Task: estimate the WC result for trigonal Cd6Mg5HgS6Te6 (space group P31m) (remark: doubtful: it includes the strain energy of another functional's geometry).
Answer: energy of mixing from CdHgSTe and CdMgSTe in the P3m1 structure 16.33 meV/atom